First-principles data

## monoclinic Li₂MnO₈P₂V [#11]
r2SCAN+U results
m_e* along b: 0.58 m_e
electron mass 7° off the ab-plane normal: 0.59 m_e
effective mass of electrons at an angle of 7° to the crystallographic a axis: 0.67 m_e

## monoclinic BiO₆SbW [#5]
r2SCAN results
effective hole mass along a direction tilted 5° from the normal to the a–b plane: 1.5 m_e
m_h* (5° from a): 3.8 m_e
hole mass along the b-axis: 4.6 m_e

## Y5Al2Se2 [Cmce]
r2SCAN results
ρλ along the worst axis: 49.0 ×10⁻¹⁶ Ω m²
spin polarization P of the electric current: 61 %

## orthorhombic Cr₂Ni₅Ru [#71]
r2SCAN results
spontaneous magnetization: 0.61 T
Fermi-level spin polarization: -14 %

## CaMnSe2 [R-3m]
r2SCAN results
conduction-band effective mass: 0.71 m_e

## Zr3CoGa3 [C2/m]
r2SCAN results
elastic constant C44: 87.2 GPa
elastic constant C55: 67.3 GPa
elastic constant C66: 83.8 GPa
elastic constant C15: -0.1 GPa
elastic constant C25: 1.2 GPa
elastic constant C35: 1.3 GPa

## orthorhombic InS₅Y₇ [#63]
r2SCAN results
Bader volume averaged over Y sites: 17.2 Å3
Bader volume averaged over In sites: 43.6 Å3
Bader volume averaged over S sites: 27.2 Å3

## monoclinic Ac₂CrO₆ [#15]
r2SCAN results
computed lowest direct bandgap: 2.07 eV
computed band gap in the presence of spin-orbit coupling: 1.99 eV

## orthorhombic CuHf₄Pd [#65]
r2SCAN results
elastic constant C11: 196 GPa
elastic constant C12: 114 GPa
elastic constant C13: 96.0 GPa
elastic constant C22: 177 GPa
elastic constant C23: 114 GPa
elastic constant C33: 196 GPa

## tetragonal CrMg₆O₈Zn [#123]
r2SCAN+U results
interband part of Im ε(ω) at a photon energy of 0.5 eV: 4.0
interband part of Im ε(ω) at a photon energy of 0.75 eV: 2.4
interband part of Im ε(ω) at a photon energy of 1 eV: 1.2
interband part of Im ε(ω) at a photon energy of 1.25 eV: 0.52
interband part of Im ε(ω) at a photon energy of 1.5 eV: 0.15
interband part of Im ε(ω) at a photon energy of 2 eV: 0.21

## tetragonal AuIr₂La₅ [#140]
r2SCAN results
cell volume per atom: 28 Å^3/atom

## perovskite calcium iridate
HSE06 results
conduction-band effective mass: 0.50 m_e

## orthorhombic CaCuLuSe₃ [#63]
r2SCAN results
occupied Se 4p band center relative to the valence band maximum: -3.05 eV

## trigonal F₆RbSnTl [#163]
r2SCAN results
in-plane (ab) hole effective mass: 5.0 m_e
m_h* along c: 2.0 m_e

## orthorhombic Al₄LaPd [#63]
r2SCAN results
L*: 82
CIELAB red-green coordinate a*: 0.00
b*: 1
CIE 1976 a,b chroma: 1

## rhombohedral Ca₃Cl₈Ni [#166]
r2SCAN+U+rVV10 results
conduction-band density-of-states effective mass: 6.0 m_e
N_C (300 K): 3.7e+20 per cm³
energy separation to the next conduction band of the same spin: 0.01 eV
valence-band hole effective mass: 2.9 m_e
hole density-of-states effective mass: 4.3 m_e
N_V (300 K): 2.2e+20 per cm³

## orthorhombic FeGeMn [#62]
r2SCAN results
modulus of elasticity in shear: 47.5 GPa
E-modulus: 125 GPa
Poisson's ratio σ: 0.31
density: 7.85 g/cm3
K: 106 GPa
universal elastic anisotropy (A_U): 2.3

## monoclinic Ga₂La₅Sn₅ [#12]
r2SCAN results
real part ε_1 of the complex permittivity for 633 nm light: 1.5
imaginary dielectric function ε_2(633 nm): 19

## SmCo2B2 [I4/mmm]
r2SCAN results
B quadrupolar coupling constant C_Q (absolute value): 0.933 MHz
highest nuclear quadrupole resonance frequency of boron: 0.467 MHz

## cubic NbVW₂ [#216]
r2SCAN results
cell volume per atom: 16 Å^3/atom

## AuSn [Fm-3m]
r2SCAN results
elastic constant C11: 155 GPa
elastic constant C12: 46.2 GPa
elastic constant C44: 0.7 GPa

## cubic CeCl₆Fr₂Rb [#225]
HSE06 results
computed lowest direct bandgap: 4.33 eV

## orthorhombic caesium permanganate [#62]
r2SCAN results
non-SOC r2SCAN band gap: 2.44 eV

## monoclinic AcBr₈NaSn₂ [#10]
r2SCAN+rVV10 results
bromine 4p occupation number per atom: 5.4
occupied Br 4p band center relative to the valence band maximum: -2.23 eV